Calculated properties

At the BEEF-vdW level, the (001) surface of Ba3Ca4 in I4/mmm (15.5 Å film) (remark: doubtful: it includes the strain energy of another functional's geometry) shows a surface energy γ of 0.34 J/m^2. According to PBEsol, Y<sub>9</sub>Cu<sub>2</sub>Pd<sub>22</sub>Au<sub>3</sub> in No. 1 (intermediate defect pair) has a shortest Cu···Cu pair distance d<sub>min</sub> of 4.479 Å. According to PBEsol, the neutral tin vacancy (V<sub>Sn</sub>) in Pb<sub>3</sub>SnS<sub>4</sub> in No. 166 (32-atom cell, chemical potentials of the pure elements) has an E<sub>form</sub> of 1.66 eV. According to PBEsol+SOC, CeTiGe in No. 129 has a D(E) averaged from about 0.2 eV below to about 0.2 eV above E<sub>F</sub> of 2.580 states/eV per atom, a maximum local spin moment of 0.214 Bohr magnetons and a max. abs. orbital moment on a single atom of 0.137 Bohr magnetons. At the r2SCAN level, the (001) surface of Ti3Cu2O in P4132 (10.0 Å film) shows a computed bandgap of 0.00 eV. At the r2SCAN level, LuPt<sub>5</sub>P in No. 123 shows a V/N of 16.1 Å3/atom. According to PBEsol, zirconium replacing hafnium (Zr<sub>Hf</sub>) in HfTi<sub>5</sub>N<sub>5</sub> in No. 12 (1 out of 4) has a substitution energy of 0.14 eV. According to HSE06, the (010) surface of FeCo6Ga5 in Cmmm (12.1 Å film) (remark: doubtful: the cells may be in different spin or electronic states, so their differences needn't come from the stated change) has a D(E) averaged from about 0.2 eV below to about 0.2 eV above E<sub>F</sub> of 0.225 states/eV per atom, a spin polarisation of the electronic states near the Fermi level of 3.89 % and a maximum local spin moment of 3.219 Bohr magnetons. At the HSE06 level, thallium monofluoride (TlF) in No. 59 shows a computed minimum direct energy gap of 4.561 eV. According to HSE06, sulfur replacing carbon (S<sub>C</sub>) (site 3 of 3) in TaNb<sub>5</sub>C<sub>6</sub> in No. 164 (1 out of 24) has a D(E) averaged from about 0.4 eV below to about 0.4 eV above E<sub>F</sub> of 0.255 states/eV per atom. According to r2SCAN, the (11-20) surface of Cs2K2CdP2 in R-3m (14.4 Å film) has a CBM depth below vacuum of 1.86 eV. According to PBEsol, the neutral niobium vacancy (V<sub>Nb</sub>) (next to 3 Al, 12 Fe and 1 Ta) in TaNb<sub>2</sub>Fe<sub>8</sub>Al in No. 156 (supercell of 36 atoms) has a D(E) averaged from about 0.4 eV below to about 0.4 eV above E<sub>F</sub> of 1.196 states/eV per atom, a spin polarisation of the electronic states near the Fermi level of -2.59 %, a M<sub>tot</sub> per cell of 18.15 Bohr magnetons and a maximum local spin moment of 1.198 Bohr magnetons. At the PBEsol level, neutral interstitial arsenic (As<sub>i</sub>) in Ga<sub>3</sub>Al<sub>2</sub>N<sub>2</sub>As<sub>3</sub> in No. 8 (40-atom cell, chemical potentials of the pure elements) shows an E<sub>form</sub> of 2.30 eV. At the vdW-DF-C09 level, arsenic replacing copper (As<sub>Cu</sub>) in chalcopyrite copper aluminium disulphide (1 out of 10) (remark: doubtful: it includes the strain energy of another functional's geometry) shows a substitution energy of 2.68 eV. According to PET-OMat-S (machine-learned potential), the V<sub>2</sub>Se<sub>3</sub>(010) surface in No. 11 (t<sub>film</sub> = 11.4 Å) has a surface energy γ of 0.55 J/m^2. At the PBEsol level, Ca<sub>2</sub>CuNiSi<sub>4</sub> in No. 44 shows a V/N of 17.3 Å3/atom.